AlNaSiO4 in I-4, I-4 site ordering, fraction of unlike pairs = 33% by SevenNet-l3i5 (machine-learned potential) -> energy relative to the I-4 order with 100% unlike pairs 87.53 meV/atom